First-principles data

CsCaMnCl5 (cesium calcium manganese chloride) in C2/c; r2SCAN+U+rVV10; magnetic moment per atom 0.6 μB/atom